DFT results

With r2SCAN+rVV10, we obtain for trisilylamine adsorbed on clean Pd(111) (coverage 0.95 per nm², reacted: split into Si3NH6 (on Pd) and 3 × H (on Pd), 3 Si-H bonds opened) a length of the shortest adsorbate-to-surface Si-Pd bond of 2.30 angstrom, a length of the shortest adsorbate-to-surface N-Pd bond of 2.30 angstrom and a length of the shortest adsorbate-to-surface H-Pd bond of 1.74 angstrom.